Calculated properties

We ran SevenNet-0 (machine-learned potential) on the (010) surface of CdV2O6 (C2/m, no. 12) (3.6 Å film) and found that its γ_surf is 0.4 J m⁻².